Calculated properties

We ran MS0 on a Sb-on-As substitution (Sb_As) in MgPt5As (P4/mmm, #123) (1 in 4) and found that its DOS near EF (about ±0.4 eV) is 0.408 states/eV per atom.

When the (10-10) surface of Ge2Si (P-3m1, #164) (13.7 Å film, hydrogen-capped) is calculated with DFT (r2SCAN), the ionization potential is 4.62 eV.

When a (100)-cut slab of PdGa3 (about 8 Å thick, with Cd for the outermost Ga) is calculated with DFT (PBEsol), the average distance from each atom to its closest neighbor is 2.575 Å, the out-of-plane distance between the outermost atoms is 7.283 Å and the substituent–host nearest-neighbor distance in the film is 2.721 Å.

We ran hybrid DFT (HSE06) on a Zn-on-Al substitution (Zn_Al) (next to 8 Al, 2 Nb, 1 Ta and 1 W) in TaNbWAl9 (Fmm2, #42) (1 in 27) and found that its substitutional energy is -0.20 eV.

We ran DFT (PBEsol) on SrAgIn2Sn (I4mm) and found that its theoretical energy gap is 0.00 eV.

When the (110) surface of La3Ga2Ge4 (C2/m, #12) (12.0 Å film) is calculated with r2SCAN+SOC, the DOS near EF (about ±0.2 eV) is 0.344 states/eV per atom.

We ran HISS on the (10-10) surface of Mg6AuBi2 (P-62m, #189) (19.8 Å film) (remark: doubtful) and found that its workfunction is 3.83 eV.

We ran optB88-vdW on a neutral O vacancy (V_O) in Sr2OPo (P4/nmm, #129) (32-atom cell, from the pure elements) (remark: doubtful: it includes the strain energy of another functional's geometry) and found that its E_form is 6.85 eV.

When a (11-20) film of Ru2Co2NiAl5 (about 8 Å thick (on the ordered crystal's own axes), with Cu for the outermost Al) is calculated with DFT (r2SCAN), the magnetic moment per atom is 0.35 Bohr magnetons per atom.

We ran DFT (r2SCAN) on La2Rh2Pd (Immm, #71) and found that its unit-cell parameter a is 4.629 Å, its b is 5.703 Å, its unit cell dimension c is 8.179 Å, its density ρ is 9.075 g/cc, its average distance from each atom to its closest neighbor is 2.772 Å and its minimum interatomic distance is 2.743 Å.

When RbKCuAs (Ama2, #40) is calculated with DFT-LDA (remark: doubtful), the hole effective mass (harmonic mean over directions) is 2.034 mₑ.

When a freestanding sheet of MoTe2 (P-6m2, #187) (4 layers) is calculated with DFT-LDA (remark: doubtful), the me* is 0.54 mₑ.

We ran DFT (r2SCAN) on a neutral Pt-on-Pd antisite (site 2 of 2) in Ba8Pt2Pd3 (C2/m) (26-atom cell) and found that its DOS near EF (about ±0.4 eV) is 0.523 states/eV per atom.

When the (110) surface of VCrFe2 (F-43m, #216) (6.0 Å film) is calculated with DFT (r2SCAN) (remark: doubtful), the DOS near EF (about ±0.2 eV) is 1.119 states/eV per atom, the spin polarization around the Fermi energy is 4.71 % and the largest on-site spin moment is 2.503 μB.

When a Cu-on-Mn substitution (Cu_Mn) in MnFeAl4 (P4/mmm, #123) (1 in 4) is calculated with DFT (PBEsol), the unit-cell parameter a is 3.009 Å, the unit cell dimension c is 8.480 Å, the avg. dopant–NN distance (8 neighbors) is 2.535 Å and the relative change in mean atomic volume is 0.557 %.

We ran DFT (r2SCAN) on neutral Mg on the Ag site (Mg_Ag) in Mg4Ag3 (R-3, #148) (28-atom cell) and found that its average outward displacement of the defect's nearest neighbors is 0.027 Å and its max. displacement of host atoms is 0.140 Å.